Computed values

DFT-r2SCAN gives Ir21AlCd2 (Immm, orthorhombic) a density of states within about 0.4 eV of the Fermi level of 0.814 states/eV per atom and an energy of mixing from Ir7Cd and Ir7Al in the Fm-3m structure of -11.14 meV/atom.
WC predicts that Zn at the Zr position (Zn(Zr)) in cubic perovskite BaZrO3 (1 in 8) (remark: doubtful: the moment doesn't fit the electron count, so bands are partly filled on this k-mesh) has a net spin moment of the cell of 1.369 μB and a largest spin moment on one atom of 0.153 μB.
DFT-HSE06 gives a neutral Te antisite on the S site (Te(S)) (site 1 of 2) in a sheet of ordered In2SSe1.5Te0.5 (20-atom cell, from the pure elements) a formation energy of 0.7 eV.
BLYP gives the (100) surface of RbHS (Cmcm) (9.8 Å film) an electron affinity of 1.3 eV.
DFT (LDA) gives TiRu2Ni2Al3 (Cm) a density of states within about 0.4 eV of the Fermi level of 0.469 states/eV per atom.
DFT-r2SCAN gives In4P3As (I212121) a theoretical widest gap near the Fermi level of 0.779 eV and a theoretical gap between filled and empty levels of 0.779 eV.
DFT-PBEsol predicts that a Sr2Ag(010) slab (C2/m, monoclinic) (8.6 Å film) has a theoretical band gap of 0.0 eV.
vdW-DF-C09 gives the (100) surface of LaNi2GeN (Cmcm) (7.3 Å film) (remark: doubtful: it includes the strain energy of another functional's geometry) a surface energy of 2.0 J/m².
optB88-vdW predicts that N at the S position (N(S)) in Sc5Sb3S (P-31m, trigonal) (1 in 6) (remark: doubtful: it includes the strain energy of another functional's geometry) has a substitution energy of 0.5 eV.
DFT-HSE06 predicts that ordered ZnS0.4Te0.6 (I-4m2, tetragonal) has a formation energy of -0.7 eV per atom.
HISS gives Ba3MgAg2 (P4/mmm, tetragonal) a theoretical band gap of 0.0 eV.
DFT-HSE06 gives Hf at the Nb position (Hf(Nb)) (site 2 of 2) in NbRh (Pmma, orthorhombic) (1 in 12) (remark: doubtful: the cells may differ in a second way, such as a distortion that only some of them made, so their differences needn't come from the stated change) a density of states within about 0.4 eV of the Fermi level of 0.452 states/eV per atom.
HSEsol predicts that an atomically thin sheet of SnSSe (C2/m, monoclinic) (2 layers) has an ionization energy of 6.7 eV.
DFT-r2SCAN predicts that an Au3Sn2Ge2(001) slab (C2/m, monoclinic) (12.5 Å film) has a work function of 4.5 eV.
DFT-HSE06 gives Ta4N5 (I4/m, tetragonal) a density of states within about 0.4 eV of the Fermi level of 0.139 states/eV per atom.
HISS+SOC predicts that a (11-20) thin film of Cs3K2AuAs2 (about 9 Å thick (on the ordered crystal's own axes), with Cu for the outermost Au) has a theoretical band gap of 0.6 eV.